Computed values

We ran DFT (LDA) on Cd4SnGeO8 in C2/m (+0.5% biaxial strain in the (010) plane) (remark: doubtful: the gap is so narrow that the bands may be crossed or inverted) and found that its calculated band gap is 0.1 eV. We ran optB88-vdW on PbSnGe2CSi3 in No. 6 and found that its energy of formation is 0.4 eV/atom.